We ran PBEsol+D3(BJ) on Au$_2$In$_5$Sn$_3$ in P1 (remark: doubtful: it includes the strain energy of another functional's geometry) and found that its energy of mixing from AuSn4 and AuIn4 in the Ccce structure is -13.61 meV/atom.